monoclinic Hf2NiGeSi(010) slab (space group C2/m), 5.8-Å-thick slab
functional: HSE06 hybrid DFT
workfunction: 4.33 eV

CaLaS2, (110) film, about 12 Å thick ({100} on the underlying cubic axes), with Sr for the outermost Ca
functional: r2SCAN meta-GGA
workfunction: 1.65 eV